{"formula": "titanium(IV) carbide", "sg": "Fm3̄m", "case": "Ta impurity, Δμ_i ≤ 0 and vacancy E_f ≥ 0 as the only bounds on the rich limits, no limits from other compounds", "xc": "RPBE on r²SCAN geometries", "remark": "not checked against measurements; this route is in doubt", "Ti-rich equilibrium activation enthalpy of interstitial diffusion, with its most stable site as the zero of energy [eV]": 11.97, "C-rich equilibrium activation enthalpy of interstitial diffusion, with its most stable site as the zero of energy [eV]": 12.47}
{"formula": "WN", "sg": "Pm-3m", "case": "dissolved Cd, rich limits set by the pure elements or spontaneous vacancies, ignoring other compounds", "xc": "PBEsol on r²SCAN geometries", "remark": "not checked against measurements", "W-rich equilibrium activation enthalpy of interstitial diffusion, with its most stable site as the zero of energy [eV]": 4.96, "N-rich equilibrium activation enthalpy of interstitial diffusion, with its most stable site as the zero of energy [eV]": 6.06}
{"formula": "vanadium(III) nitride", "sg": "P6̄m2", "case": "Rh impurity, Δμ_i ≤ 0 and vacancy E_f ≥ 0 as the only bounds on the rich limits, no limits from other compounds", "xc": "PBEsol on r²SCAN geometries", "remark": "not checked against measurements", "V-rich equilibrium activation enthalpy of interstitial diffusion, with its most stable site as the zero of energy [eV]": 8.90, "N-rich equilibrium activation enthalpy of interstitial diffusion, with its most stable site as the zero of energy [eV]": 11.66}
{"formula": "RhSi", "sg": "Pnma", "case": "dissolved Os, rich limits set by the pure elements or spontaneous vacancies, ignoring other compounds", "xc": "optB86b-vdW on r²SCAN geometries", "remark": "not checked against measurements", "Rh-rich equilibrium activation enthalpy of interstitial diffusion, with its most stable site as the zero of energy [eV]": 4.01, "Si-rich equilibrium activation enthalpy of interstitial diffusion, with its most stable site as the zero of energy [eV]": 5.58}
{"formula": "tantalum(IV) carbide", "sg": "Fm3̄m", "case": "Mg impurity, Δμ_i ≤ 0 and vacancy E_f ≥ 0 as the only bounds on the rich limits, no limits from other compounds", "xc": "optB86b-vdW on r²SCAN geometries", "remark": "not checked against measurements", "Ta-rich equilibrium activation enthalpy of interstitial diffusion, with its most stable site as the zero of energy [eV]": 10.76, "C-rich equilibrium activation enthalpy of interstitial diffusion, with its most stable site as the zero of energy [eV]": 11.35}
{"formula": "NbN", "sg": "P-6m2", "case": "dissolved Ag, rich limits set by the pure elements or spontaneous vacancies, ignoring other compounds", "xc": "PBEsol on r²SCAN geometries", "remark": "not checked against measurements; a lower, disordered structure isn't counted; this route is in doubt", "Nb-rich equilibrium activation enthalpy of interstitial diffusion, with its most stable site as the zero of energy [eV]": 9.88, "N-rich equilibrium activation enthalpy of interstitial diffusion, with its most stable site as the zero of energy [eV]": 12.54}
{"formula": "ditantalum carbide", "sg": "P3̄m1", "case": "Cd impurity, Δμ_i ≤ 0 and vacancy E_f ≥ 0 as the only bounds on the rich limits, no limits from other compounds", "xc": "RPBE on r²SCAN geometries", "remark": "not checked against measurements", "Ta-rich equilibrium activation enthalpy of interstitial diffusion, with its most stable site as the zero of energy [eV]": 8.03, "C-rich equilibrium activation enthalpy of interstitial diffusion, with its most stable site as the zero of energy [eV]": 9.02}
{"formula": "titanium disilicide", "sg": "Cmcm", "case": "Ga impurity, Δμ_i ≤ 0 and vacancy E_f ≥ 0 as the only bounds on the rich limits, no limits from other compounds", "xc": "RPBE on r²SCAN geometries", "remark": "not checked against measurements", "Ti-rich equilibrium activation enthalpy of interstitial diffusion, with its most stable site as the zero of energy [eV]": 5.78, "Si-rich equilibrium activation enthalpy of interstitial diffusion, with its most stable site as the zero of energy [eV]": 5.09}
{"formula": "zirconium boride", "sg": "P6/mmm", "case": "Ti impurity, Δμ_i ≤ 0 and vacancy E_f ≥ 0 as the only bounds on the rich limits, no limits from other compounds", "xc": "optB86b-vdW on r²SCAN geometries", "remark": "not checked against measurements; may not be converged with the cell's size; this route is in doubt", "Zr-rich equilibrium activation enthalpy of interstitial diffusion, with its most stable site as the zero of energy [eV]": 11.28, "B-rich equilibrium activation enthalpy of interstitial diffusion, with its most stable site as the zero of energy [eV]": 14.44}
{"formula": "titanium monosilicide", "sg": "Pnma", "case": "Ge impurity, Δμ_i ≤ 0 and vacancy E_f ≥ 0 as the only bounds on the rich limits, no limits from other compounds", "xc": "optB86b-vdW on r²SCAN geometries", "remark": "not checked against measurements", "Ti-rich equilibrium activation enthalpy of interstitial diffusion, with its most stable site as the zero of energy [eV]": 7.10, "Si-rich equilibrium activation enthalpy of interstitial diffusion, with its most stable site as the zero of energy [eV]": 5.56}
{"formula": "tantalum(III) nitride", "sg": "P6̄m2", "case": "Ir impurity, Δμ_i ≤ 0 and vacancy E_f ≥ 0 as the only bounds on the rich limits, no limits from other compounds", "xc": "optB86b-vdW on r²SCAN geometries", "remark": "not checked against measurements", "Ta-rich equilibrium activation enthalpy of interstitial diffusion, with its most stable site as the zero of energy [eV]": 9.43, "N-rich equilibrium activation enthalpy of interstitial diffusion, with its most stable site as the zero of energy [eV]": 12.10}
{"formula": "MoP", "sg": "P-6m2", "case": "dissolved Ta, rich limits set by the pure elements or spontaneous vacancies, ignoring other compounds", "xc": "PBEsol on r²SCAN geometries", "remark": "not checked against measurements", "Mo-rich equilibrium activation enthalpy of interstitial diffusion, with its most stable site as the zero of energy [eV]": 8.67, "P-rich equilibrium activation enthalpy of interstitial diffusion, with its most stable site as the zero of energy [eV]": 10.19}
{"formula": "dipalladium silicide", "sg": "P6̄2m", "case": "Sn impurity, Δμ_i ≤ 0 and vacancy E_f ≥ 0 as the only bounds on the rich limits, no limits from other compounds", "xc": "RPBE on r²SCAN geometries", "remark": "not checked against measurements; a lower, disordered structure isn't counted; this route is in doubt", "Pd-rich equilibrium activation enthalpy of interstitial diffusion, with its most stable site as the zero of energy [eV]": 4.67, "Si-rich equilibrium activation enthalpy of interstitial diffusion, with its most stable site as the zero of energy [eV]": 2.84}
{"formula": "iridium(IV) oxide", "sg": "P4₂/mnm", "case": "Co impurity, Δμ_i ≤ 0 and vacancy E_f ≥ 0 as the only bounds on the rich limits, no limits from other compounds", "xc": "r2SCAN", "remark": "not checked against measurements", "Ir-rich equilibrium activation enthalpy of interstitial diffusion, with its most stable site as the zero of energy [eV]": 2.93, "O-rich equilibrium activation enthalpy of interstitial diffusion, with its most stable site as the zero of energy [eV]": 5.79}
{"formula": "Hf", "sg": "P63/mmc", "case": "dissolved Ag", "xc": "PBEsol on r²SCAN geometries", "remark": "the same calculation in r2SCAN missed its lab check; this route is in doubt", "equilibrium activation energy for diffusion by the interstitial mechanism, relative to its most stable site [eV]": 3.33}
{"formula": "HfB2", "sg": "P6/mmm", "case": "dissolved Sn, rich limits set by the pure elements or spontaneous vacancies, ignoring other compounds", "xc": "r2SCAN", "remark": "not checked against measurements; may not be converged with the cell's size; this route is in doubt", "Hf-rich equilibrium activation enthalpy of interstitial diffusion, with its most stable site as the zero of energy [eV]": 10.66, "B-rich equilibrium activation enthalpy of interstitial diffusion, with its most stable site as the zero of energy [eV]": 13.11}
{"formula": "molybdenum hemicarbide", "sg": "Pbcn", "case": "Sn impurity, Δμ_i ≤ 0 and vacancy E_f ≥ 0 as the only bounds on the rich limits, no limits from other compounds", "xc": "PBEsol on r²SCAN geometries", "remark": "not checked against measurements", "Mo-rich equilibrium activation enthalpy of interstitial diffusion, with its most stable site as the zero of energy [eV]": 5.16, "C-rich equilibrium activation enthalpy of interstitial diffusion, with its most stable site as the zero of energy [eV]": 5.46}
{"formula": "tantalum disilicide", "sg": "P6₂22", "case": "Sn impurity, Δμ_i ≤ 0 and vacancy E_f ≥ 0 as the only bounds on the rich limits, no limits from other compounds", "xc": "RPBE on r²SCAN geometries", "remark": "not checked against measurements", "Ta-rich equilibrium activation enthalpy of interstitial diffusion, with its most stable site as the zero of energy [eV]": 6.63, "Si-rich equilibrium activation enthalpy of interstitial diffusion, with its most stable site as the zero of energy [eV]": 5.96}